Q: What does HSE06 give for an Al–Ta defect pair (Al_Hf–Ta_Hf) in monoclinic hafnium dioxide (space group P2_1/c, No. 14) (charge +1, spin 1/2, about C1 symmetry, nucleus: Hf with 7 O at 2.03 to 2.31 Å, 2.31 Å from the atom with the most spin) (remark: a lower, rearranged state exists)?
A: The atomic spin population (Voronoi partitioning) is -0.009 electrons, the PAW-sphere p spin population of the atom is -0.001 electrons and the integrated d spin density inside the atomic PAW sphere is -0.008 electrons.